* Cd15SnGe16N32 (space group P1), temperature: 300, carriers: holes, doping: 19: r2SCAN polar phonon's effective energy 53 meV, longitudinal modulus, as AMSET was given it 252 GPa
* W3PoTe12O48 (space group #2), temperature: 300, carriers: electrons, doping: 19: r2SCAN polar phonon's effective energy 59 meV, longitudinal modulus, as AMSET was given it 246 GPa
* TlCu14In7Ga6O28 (space group P-3), temperature: 300, carriers: electrons, doping: 19: r2SCAN polar phonon's effective energy 54 meV, longitudinal modulus, as AMSET was given it 207 GPa